{"formula": "monoclinic HfO2", "sg": "P2_1/c", "case": "interstitial Au atom (Au_i), charge 0, spin 1/2, about C1 symmetry, nucleus: O with 4 Hf at 2.13 to 2.33 Å, 2.95 Å from the atom with the most spin", "xc": "HSE06", "remark": "this charge is never the stable one; the sign means little, as η is near 1", "electric quadrupole interaction constant eQV_zz/h of O-17 [MHz]": 0.33, "EFG asymmetry parameter η": 0.92}
{"formula": "anatase (TiO2)", "case": "Sn replacing Ti (Sn_Ti), charge +1, spin 1/2, about C2v symmetry, nucleus: O with 3 Ti at 1.92 to 1.99 Å, 2.71 Å from the atom with the most spin, mean of 4 alike", "xc": "HSE06", "remark": "the sign means little, as η is near 1", "electric quadrupole interaction constant eQV_zz/h of O-17 [MHz]": 1.18, "EFG asymmetry parameter η": 0.97}
{"formula": "theta-Al2O3", "case": "interstitial H atom (H_i), charge 0, spin 1/2, about Cs symmetry, nucleus: O with 3 Al at 1.77 to 1.87 Å, 2.21 Å from the atom with the most spin, mean of 2 alike", "xc": "r²SCAN on HSE06 geometries", "remark": "this charge is never the stable one", "electric quadrupole interaction constant eQV_zz/h of O-17 [MHz]": 2.76, "spin density integrated over the atom's Voronoi cell [electrons]": 0.042}
{"formula": "zircon-type HfSiO4", "case": "Ge replacing Hf (Ge_Hf), charge -1, spin 1/2, about C2v symmetry, nucleus: O with 1 Si at 1.62 Å, 1 Ge at 2.10 Å and 1 Hf at 2.12 Å, 2.1 Å from the atom with the most spin, mean of 2 alike", "xc": "r²SCAN on HSE06 geometries", "remark": "this charge is never the stable one", "electric quadrupole interaction constant eQV_zz/h of O-17 [MHz]": 3.25, "spin density integrated over the atom's Voronoi cell [electrons]": 0.036}
{"formula": "rutile GeO2", "sg": "P42/mnm", "case": "N on O's site, charge 0, spin 1/2, about C2v symmetry, nucleus: O with 3 Ge at 1.88 to 1.92 Å, 2.69 Å from the atom with the most spin, mean of 4 alike", "xc": "r²SCAN on HSE06 geometries", "electric quadrupole interaction constant eQV_zz/h of O-17 [MHz]": 7.64, "spin density integrated over the atom's Voronoi cell [electrons]": 0.020}
{"formula": "B4 ZnO", "case": "Li–vacancy complex (Li_Zn–V_Zn), charge -2, spin 1/2, about C1 symmetry, nucleus: O with 2 Zn at 1.97 Å and 1 Li at 1.98 Å, with the most spin", "xc": "r²SCAN on HSE06 geometries", "electric quadrupole interaction constant eQV_zz/h of O-17 [MHz]": -11.9, "spin density integrated over the atom's Voronoi cell [electrons]": 0.782}
{"formula": "ordered Hf0.5Zr0.5O2", "sg": "Pc", "case": "Al replacing Hf (Al_Hf), polar orthorhombic phase, Hf and Zr in alternate (001) planes, charge +1, spin 1, about C1 symmetry, nucleus: O with 2 Hf at 2.09 to 2.19 Å, 1 Zr at 2.23 Å and 1 O at 2.26 Å, 4.97 Å from the atom with the most spin", "xc": "r²SCAN on HSE06 geometries", "remark": "a lower, rearranged state exists", "electric quadrupole interaction constant eQV_zz/h of O-17 [MHz]": -4.49, "spin density integrated over the atom's Voronoi cell [electrons]": 0.349}
{"formula": "InGaZnO4", "sg": "P2/m", "case": "Ag replacing Ga (Ag_Ga), Ga and Zn ordered in rows, charge -1, spin 1/2, about Cs symmetry, nucleus: O with 1 Ag at 2.09 Å and 3 In at 2.16 to 2.19 Å, 2.09 Å from the atom with the most spin", "xc": "r²SCAN on HSE06 geometries", "electric quadrupole interaction constant eQV_zz/h of O-17 [MHz]": -2.01, "spin density integrated over the atom's Voronoi cell [electrons]": 0.123}
{"formula": "alpha-quartz SiO2", "case": "C–vacancy complex (C_Si–V_O), charge -1, spin 1/2, about C1 symmetry, nucleus: O with 2 Si at 1.60 to 1.62 Å, 2.81 Å from the atom with the most spin", "xc": "r²SCAN on HSE06 geometries", "electric quadrupole interaction constant eQV_zz/h of O-17 [MHz]": -4.77, "spin density integrated over the atom's Voronoi cell [electrons]": 0.021}
{"formula": "zircon-type ZrSiO4", "case": "O vacancy (V_O), charge -1, spin 1/2, about Cs symmetry, nucleus: O with 1 Si at 1.61 Å and 2 Zr at 2.21 to 2.26 Å, 2.26 Å from the atom with the most spin", "xc": "PBEsol on HSE06 geometries", "remark": "the sign means little, as η is near 1", "electric quadrupole interaction constant eQV_zz/h of O-17 [MHz]": 2.53}
{"formula": "β-Si3N4", "case": "C–O complex (C_N–O_i), charge 0, spin 1/2, on the N site with 3 Si at a mean 1.74 Å, about Cs symmetry, nucleus: O with 1 C at 1.37 Å, part of the defect and with the most spin", "xc": "r²SCAN on HSE06 geometries", "electric quadrupole interaction constant eQV_zz/h of O-17 [MHz]": 12.6, "spin density integrated over the atom's Voronoi cell [electrons]": 0.634}
{"formula": "4H-SiC", "sg": "P63mc", "case": "interstitial N next to interstitial O, 4H polytype, charge 0, spin 1/2, about Cs symmetry, nucleus: O with 1 C at 1.36 Å and 3 Si at 1.81 to 2.10 Å, part of the defect, 2.11 Å from the atom with the most spin", "xc": "r²SCAN on HSE06 geometries", "remark": "this charge is never the stable one", "electric quadrupole interaction constant eQV_zz/h of O-17 [MHz]": -7.63, "spin density integrated over the atom's Voronoi cell [electrons]": 0.082}
{"formula": "rocksalt MgO", "case": "N–vacancy complex (N_O–V_Mg), charge -2, spin 1/2, about C4v symmetry, nucleus: O with 5 Mg at 1.97 to 2.05 Å, 3.11 Å from the atom with the most spin, mean of 4 alike", "xc": "r²SCAN on HSE06 geometries", "electric quadrupole interaction constant eQV_zz/h of O-17 [MHz]": 1.34, "spin density integrated over the atom's Voronoi cell [electrons]": 0.014}
{"formula": "monoclinic ZrO2", "sg": "P2_1/c", "case": "Ti replacing Zr (Ti_Zr), charge +2, spin 1, about C1 symmetry, nucleus: O with 1 Ti at 2.11 Å and 2 Zr at 2.27 to 2.33 Å, with the most spin", "xc": "r²SCAN on HSE06 geometries", "remark": "a lower, rearranged state exists", "electric quadrupole interaction constant eQV_zz/h of O-17 [MHz]": -12.6, "spin density integrated over the atom's Voronoi cell [electrons]": 0.771}
{"formula": "beta-Ga2O3", "case": "Mn replacing Ga (Mn_Ga), charge +1, spin 3/2, on the Ga site with 6 O at a mean 2.00 Å, about Cs symmetry, nucleus: O with 3 Ga at 1.89 to 2.13 Å and 1 Mn at 1.92 Å, 1.92 Å from the atom with the most spin", "xc": "PBEsol on HSE06 geometries", "remark": "the sign means little, as η is near 1", "electric quadrupole interaction constant eQV_zz/h of O-17 [MHz]": 2.62}
{"formula": "tetragonal rutile SnO2", "case": "N replacing O (N_O), charge 0, spin 1/2, about C2v symmetry, nucleus: O with 3 Sn at 2.06 to 2.07 Å, 2.93 Å from the atom with the most spin, mean of 4 alike, the lower in isotropic coupling's size of 2 such", "xc": "r²SCAN on HSE06 geometries", "electric quadrupole interaction constant eQV_zz/h of O-17 [MHz]": 6.22, "spin density integrated over the atom's Voronoi cell [electrons]": 0.007}